Crystal & Space group & System & Method & Substitution energy [eV] \\
\hline
dilithium oxide & Pnma, no. 62 & Au_Li defect (4-fold site), 1-in-32 replacement & HSE06 & 4.3 \\